{"compound": "Cu2InGaO4", "space_group": "P-6m2, no. 187", "method": "r²SCAN+D4", "shear modulus (Hill average) [GPa]": 46.97, "Young's modulus (Hill average) [GPa]": 128.0, "elastic constant C11 [GPa]": 205.1, "elastic constant C12 [GPa]": 93.77, "elastic constant C13 [GPa]": 113.8}
{"compound": "LaPt3B", "space_group": "P6/mmm, no. 191", "method": "PBEsol", "density of states within about 0.2 eV of the Fermi level [states/eV per atom]": 0.471}